DFT results

monoclinic AgLiPtH2 in C2/c by PBE (remark: doubtful: the cell and its end members may not have kept one structure) → E_mix (ref. PtAg2H2 and PtLi2H2, both Immm) 3.064 meV per atom